Computed values

Calculations on RuCpEt(CO)2 adsorbed on bare Mo(110) (coverage 0.89 per nm², intact) with r²SCAN+rVV10 (remark: this method missed its lab check) yield a ΔE_ads (negative means binding) of -4.31 eV.
With optB88-vdW//rev-vdW-DF2, we obtain for adsorbed CHCCHCHCCH on Ru(10-11) (remark: the same calculation in rev-vdW-DF2 missed its lab check) a binding energy to the surface (negative if bound) of -6.36 eV and an energy of formation from CH4(g) and H2(g) of 4.88 eV.
With rev-vdW-DF2//r²SCAN+rVV10, we obtain for atomic H adsorbed on fluorinated monoclinic HfO2(001), with 7.6 bridging F per nm² (surface coverage 0.95 /nm²) (remark: not checked against measurements; one of several forms of this termination; the surface is metastable, as it has a lower form) a ΔE_ads (negative means binding) of -0.93 eV and an adsorption energy with respect to 1/2 H2(g) of 1.50 eV.
With rev-vdW-DF2, we obtain for SiF2 surface species on a CoSi2(111) slab with silicon termination (remark: this method missed its lab check) a binding energy to the surface (negative if bound) of -2.01 eV and an E_form (ref. HF(g), SiH4(g), H2(g)) of -3.10 eV.
With ωB97M-V//r²SCAN+rVV10, we obtain for SiMe3(NMe2) adsorbed on bare α-Al2O3(0001) (adsorbed as the whole molecule, 0.73 per square nanometre) (remark: not checked against measurements) a ΔE_ads (negative means binding) of -2.45 eV.
With vdW-DF2, we obtain for C2H2 adsorbed on Ir(111), with a quarter layer of O in fcc hollows (2×2) (coverage 0.98 per nm², intact) (remark: not checked against measurements; a bond of the surface opens) a ΔE_ads (negative means binding) of -1.80 eV.
With ωB97M-V//r²SCAN+rVV10, we obtain for ZnCl2 adsorbed on bare wurtzite ZnO(10-10) (coverage 0.75 per nm², intact) (remark: not checked against measurements) a ΔE_ads (negative means binding) of -2.95 eV.
Calculations on Mo(CO)6/Si(100)-(2×1)-Cl (one Cl bonded to each dimer atom) (adsorbed as the whole molecule, 0.85 per square nanometre) with CCSD(T)-corrected RPA+rSE//r²SCAN+rVV10 (remark: not checked against measurements) yield a ΔE_ads (negative means binding) of -0.33 eV.
With rev-vdW-DF2, we obtain for HfCp2Cl2 adsorbed on Co(0001), with a full layer of H in fcc hollows (adsorbed as the whole molecule, 1.19 per square nanometre) (remark: not checked against measurements) a ΔE_ads (negative means binding) of -0.65 eV.
Calculations on HCOOH adsorbed on amorphous SiO2 (F: 4.1 nm⁻²) (adsorbed as the whole molecule, 0.69 per square nanometre) with ωB97M-V//r²SCAN+rVV10 (remark: not checked against measurements; one small patch, and a learned potential made the glass; the surface is metastable, as it has a lower form) yield a ΔE_ads (negative means binding) of -0.52 eV.
With rev-vdW-DF2//r²SCAN+rVV10, we obtain for aniline adsorbed on Ge(100)-(2×1), with one H on each dimer atom (adsorbed as the whole molecule, 0.78 per square nanometre) (remark: not checked against measurements) a ΔE_ads (negative means binding) of -0.36 eV.
With HSE06-D3//r²SCAN+rVV10, we obtain for H2O adsorbed on GaN(0001), with H on three in four of the top Ga atoms (adsorbed as the whole molecule, 0.95 per square nanometre) (remark: not checked against measurements; the slab has an unscreened polarization field) a ΔE_ads (negative means binding) of -1.34 eV.